Simulation summary

Formula & Symmetry & Theory & Result \\
\hline
RbSb$_2$S$_4$ & P$\bar{1}$ & HSE06 hybrid DFT & calculated least direct gap 2.33 eV; calculated band gap with spin-orbit coupling 1.87 eV; calculated least direct gap with spin-orbit coupling 2.31 eV \\
La2MoO5 & P4/m & r²SCAN+U & bulk modulus 130 GPa \\